Simulation summary

| compound | symmetry | system | functional | result |
|---|---|---|---|---|
| tetragonal CoTa2B2 | P4/mbm, #127 | - | DFT (r2SCAN) | bulk modulus K 278 GPa |
| tetragonal Al2RhNi | P4/mmm, #123 | (103) face, nonmagnetic calculation | DFT (r2SCAN) | surface energy 2.06 J/m^2 |